DFT results

Q: What does BEEF-vdW give for CaPtAl2 in R3m (lattice parameters set to BaPtAl2 values)?
A: The density of states within about 0.2 eV of the Fermi level is 0.500 states/eV per atom and the mean Fermi velocity is 6.234 10⁵ m/s.

Task: estimate the OFR2 result for WIr2Si2 in P-3m1.
Answer: density of states within about 0.2 eV of the Fermi level 0.685 states/eV per atom

Task: estimate the DFT (PBEsol) result for D022 niobium trialuminide (uniaxial strain ∥ [100]: -1.5%).
Answer: density of states within about 0.2 eV of the Fermi level 0.158 states/eV per atom, mean Fermi velocity 2.965 10⁵ m/s, energy relative to the unstrained cell 2.391 meV/atom and uniaxial stress, positive in tension -3.273 GPa

Task: estimate the rMS-RPBEl result for ordered Pd4Te0.5S0.5 in P-4 ((001) in-plane biaxial strain of -1.6%).
Answer: density of states within about 0.2 eV of the Fermi level 0.466 states/eV per atom

Q: What does r2SCAN+SOC give for ZrW2Si2 in P4/mbm (on the lattice of ZrTa2Si2)?
A: The density of states within about 0.2 eV of the Fermi level is 0.593 states/eV per atom.

Task: estimate the hybrid DFT (HSE06) result for Si3C in P3m1 (pressurized to 20 GPa) (remark: doubtful: the cell's symmetry or starting geometry may have kept it from a lower structure).
Answer: density of states within about 0.2 eV of the Fermi level 0.265 states/eV per atom and mean Fermi velocity 9.929 10⁵ m/s

Task: estimate the DFT (r2SCAN) result for iron tetraboride in Immm.
Answer: density of states within about 0.2 eV of the Fermi level 0.183 states/eV per atom

Q: What does hybrid DFT (HSE06) give for LaPd2GeSi in I4mm (on the lattice of LaCu2GeSi)?
A: The density of states within about 0.2 eV of the Fermi level is 0.413 states/eV per atom.

Q: What does DFT (PBEsol) give for Y4AsP2Se in P2/m?
A: The density of states within about 0.2 eV of the Fermi level is 0.209 states/eV per atom, the shear modulus (Hill average) is 59.97 GPa, the Young's modulus (Hill average) is 147.0 GPa, the Poisson's ratio (Hill average) is 0.225, the longitudinal speed of sound in a polycrystal is 5.686 km/s and the transverse speed of sound in a polycrystal is 3.387 km/s.

Q: What does WC give for W3Ge in P4/mmm?
A: The density of states within about 0.2 eV of the Fermi level is 0.824 states/eV per atom and the mean Fermi velocity is 4.557 10⁵ m/s.

Task: estimate the LAK result for B2 CoGa in Pm-3m (remark: doubtful: the average over energy may be far from the value at the Fermi level itself, and can even change the other way).
Answer: density of states within about 0.2 eV of the Fermi level 0.580 states/eV per atom and mean Fermi velocity 2.433 10⁵ m/s

Q: What does LDA (VWN) give for NbTa2W3 in P4/mmm?
A: The density of states within about 0.2 eV of the Fermi level is 0.717 states/eV per atom.

Task: estimate the r2SCAN+SOC result for ReB2-type RuB2 in P63/mmc (-1% uniaxial strain along [0001]).
Answer: density of states within about 0.2 eV of the Fermi level 0.328 states/eV per atom, energy relative to the unstrained cell 2.240 meV/atom and uniaxial stress, positive in tension -7.960 GPa

Q: What does DFT (r2SCAN) give for Ni6FeSb in Cmmm?
A: The density of states within about 0.2 eV of the Fermi level is 0.970 states/eV per atom, the spin polarisation near the Fermi level is -54.60 % and the largest spin moment on one atom is 3.240 μB.

Q: What does LDA (VWN) give for ScPd2Ag in P4/mmm?
A: The density of states within about 0.2 eV of the Fermi level is 0.453 states/eV per atom and the mean Fermi velocity is 2.106 10⁵ m/s.

Task: estimate the DFT (PBEsol) result for Ti3Pd2Zn in P4mm.
Answer: density of states within about 0.2 eV of the Fermi level 0.841 states/eV per atom, spin polarisation near the Fermi level -8.92 %, shear modulus (Hill average) 46.91 GPa, Young's modulus (Hill average) 127.4 GPa, elastic constant C11 187.4 GPa and elastic constant C12 126.2 GPa

Task: estimate the DFT (PBEsol) result for PdCu4Sb in F-43m (under +3.38% shear between [001] and [110]).
Answer: density of states within about 0.2 eV of the Fermi level 0.398 states/eV per atom, energy relative to the unstrained cell 2.230 meV/atom and shear stress 1.609 GPa

Task: estimate the vdW-DF2 result for InTiAl2Sb4 in I-4 (remark: doubtful).
Answer: density of states within about 0.2 eV of the Fermi level 0.478 states/eV per atom

Q: What does HISS give for B11 TiAu in P4/nmm?
A: The density of states within about 0.2 eV of the Fermi level is 0.357 states/eV per atom and the mean Fermi velocity is 5.857 10⁵ m/s.

Task: estimate the DFT (PBEsol) result for La2Zn2GeSn in P-6m2.
Answer: density of states within about 0.2 eV of the Fermi level 0.769 states/eV per atom, shear modulus (Hill average) 49.48 GPa, Young's modulus (Hill average) 121.2 GPa, elastic constant C11 156.2 GPa, elastic constant C12 48.94 GPa and elastic constant C13 43.61 GPa

Task: estimate the DFT (LDA) result for Nb4B2SnTe in P-6m2.
Answer: density of states within about 0.2 eV of the Fermi level 0.411 states/eV per atom

Q: What does DFT (PBEsol) give for ZrMo2NbN4 in P4/mmm?
A: The density of states within about 0.2 eV of the Fermi level is 0.633 states/eV per atom, the shear modulus (Hill average) is 88.25 GPa, the Young's modulus (Hill average) is 242.7 GPa, the elastic constant C11 is 465.7 GPa, the elastic constant C12 is 365.5 GPa and the elastic constant C13 is 140.3 GPa.

Q: What does BEEF-vdW give for La3Zn2Ga in Cmmm?
A: The density of states within about 0.2 eV of the Fermi level is 1.171 states/eV per atom.

Task: estimate the DFT (LDA) result for CaMg2Cd2 in I4/mmm.
Answer: density of states within about 0.2 eV of the Fermi level 0.549 states/eV per atom